Computed values

Compound, Symmetry, Case, Method, Result
MnCo3Pt2Ni2, P-4m2, -, HSE, density of states within about 0.2 eV of the Fermi level 0.391 states/eV per atom; spin polarisation near the Fermi level -41.26 %; largest spin moment on one atom 4.113 μB
WS2, -, sheet, GLLB-SC, calculated smallest direct gap 2.403 eV